Computed values

formula & case & theory & remark & isotropic hyperfine constant A$_{iso}$ of ¹¹⁵In [MHz] & ¹¹⁵In hyperfine interaction along the principal axis of weakest coupling [MHz] & ¹¹⁵In hyperfine coupling tensor principal component (intermediate in magnitude) [MHz] & largest-magnitude principal value of the ¹¹⁵In hyperfine tensor [MHz] \\
\hline
InGaZnO$_{4}$ (amorphous, low density, 5.53 g/cm³) & In atom (neighbours O at 2.13, 2.16, 2.18, 2.20, 2.24 and 2.42 Å; nearest metal Zn at 3.27 Å; 3.95 Å from the defect) at an O vacancy holding one H (charge 0; as H on metal; the missing O was bonded to 2 In and 1 Ga; nearest metals Ga at 1.7 Å, In at 2.6 Å, Ga at 2.9 Å, Zn at 3.2 Å and Ga at 3.5 Å) & LAK on r2SCAN geometries & not checked against measurements; a learned potential made the glass; it may ionize in a larger cell; the isotropic part lacks core polarization; this form is never the stable one in HSE06 & 130 & 127 & 128 & 134 \\